Computed values

TaCu (P21/m)
functional: PBEsol
remark: doubtful: it relaxed to a cell whose proportions differ from the given one's by over 8%
v_t (polycrystal): 2.054 km/s
elastic Debye temperature θ_D: 282.1 K

Zn2Sc3AlO8 (R-3m), on the lattice of Zn2Ga3AlO8
functional: revTPSS
directionally averaged hole effective mass (harmonic mean): 0.971 m_0

MnFe₂MgN (P4/mmm, no. 123)
functional: LDA
remark: doubtful
ΔE_f: -0.32 eV per atom

C₃H₃N₇S₃ (P-1, no. 2)
functional: r²SCAN+D3(BJ)
ΔE_f: 0.28 eV per atom